DFT results

molybdenum rhenium silicide MoReSi₃ in I4mm, No. 107, (110)-oriented surface by r²SCAN => E_vac − E_F 4.60 eV
Sc₅Pt₂In₄ intermetallic in Pbam, No. 55, (100)-oriented surface by r²SCAN => surface formation energy 1.35 J/m²
Zr₃Pt₄ intermetallic in R3̄, No. 148, (145̄0)-oriented surface by r²SCAN => E_vac − E_F 4.07 eV
aluminum tantalum nitride AlTaN₂ in P6₃mc, No. 186, (101̄0)-oriented surface by r²SCAN => surface formation energy 2.25 J/m²
Ta6Co8Be15 in Fm-3m by r²SCAN => bulk modulus B 193 GPa
TaV4C5 in I4/m by r²SCAN => formation enthalpy -0.53 eV per atom
potassium beryllium iodide KBe₆I₁₃ in R3̄, No. 148 by HSE => theoretical E_g 3.55 eV
magnesium zinc gallium selenide Mg₈Zn₃GaSe₁₂ in Cm, No. 8, (100)-oriented surface by r²SCAN => surface formation energy 0.43 J/m²
TlCrGeSeS₃ in P2₁/m, No. 11 by HSE => theoretical E_g 1.36 eV
Sr₂TeSe in R3̄m, No. 166 by r²SCAN => bulk modulus B 39 GPa
CsLiZn₁₀Al₂ intermetallic in I4/m, No. 87 by r2SCAN+rVV10 => formation enthalpy -0.05 eV per atom
SnSe in Cmc21 by HSE06+D3 => magnetic moment 0.00 μB/atom